Compound, Case, Functional, Remark, Transition-state Bader charge of the reacting W atom [e], Transition-state Bader charge of the reacting C atom [e], Transition-state Bader charge of the reacting H atom [e]
clean W(110) surface, "reaction ZrCp(NMe2)3 → C11H22N3Zr* + H* (by C-H scission; ZrCp(NMe2)3 = (cyclopentadienyl)tris(dimethylamido)zirconium) at a full inhibitor layer of (dimethylamino)trimethylsilane (bound by SiMe3(NMe2) → SiC5H14N* + ½ H2; 2.0 per nm²), less one molecule per cell,, 1.48 nm² supercell", r2SCAN+rVV10, an unconfirmed saddle, 0.18, 0.11, -0.13